formula & space group & case & lab value & functional & bulk modulus [GPa] \\
\hline
BaMo(PO4)2 & C2/m & - & - & r2SCAN+rVV10 & 68 \\
BeAl$_{2}$VO$_{6}$ & Pna2$_{1}$, #33 & - & - & r2SCAN+U & 233 \\
SrYAuTe3 & Cmcm & - & - & r2SCAN+rVV10 & 44 \\
MoCo$_{2}$ZnAl$_{4}$ & I4/mmm, #139 & - & - & r²SCAN & 168 \\
tolbachite (cupric chloride) & - & - & - & r2SCAN+rVV10 & 23 \\
ZrF$_{4}$ (zirconium fluoride) & I4$_{1}$/amd, #141 & no spin & - & r²SCAN & 89 \\
Ho$_{3}$Au$_{4}$ & R-3, #148 & - & - & GGA-PBE & 91 \\
FeTiN$_{2}$ & R-3m, #166 & - & - & r²SCAN & 256 \\
IrCuAu$_{2}$Be$_{2}$ & P4/mmm, #123 & - & - & r²SCAN & 175 \\
Sc2TiCrC4 & Immm & - & - & GGA-PBE & 188 \\
CaBe$_{4}$CN$_{2}$ & P4/mmm, #123 & - & - & r2SCAN+rVV10 & 169 \\
EuHfN$_{2}$ & R-3m, #166 & - & - & r²SCAN & 183 \\
Cr$_{2}$N (dichromium nitride) & P-31m, #162 & - & bulk modulus 275 GPa & r²SCAN & 157 \\
Sc5SnS4 & R-3m & no spin & - & GGA-PBE & 89 \\
ThSbTe & P4/nmm, #129 & - & - & r²SCAN & 72 \\
Ba$_{2}$Ag$_{5}$BiTe$_{6}$ & C2/m, #12 & - & - & r2SCAN+rVV10 & 41 \\
Lu$_{2}$Mo$_{3}$Si$_{4}$ & P2$_{1}$/c, #14 & - & - & GGA-PBE & 163 \\
TiTc & Pm-3m, #221 & - & - & r²SCAN & 217 \\
A15 V3Ir & Pm-3n & - & - & GGA-PBE & 239 \\
MgNiO$_{2}$(OH)$_{2}$ & Pm, #6 & no spin & - & r²SCAN & 145 \\
SrHgF$_{4}$ & I4$_{1}$/amd, #141 & - & - & r2SCAN+rVV10 & 92 \\
W$_{3}$CrB$_{2}$ & Fmm2, #42 & no spin & - & r²SCAN & 335 \\
ScNi$_{2}$Si$_{2}$ & I4/mmm, #139 & - & - & r²SCAN & 155 \\
BaLa$_{2}$Hg$_{6}$ & P6/mmm, #191 & - & - & r²SCAN & 48 \\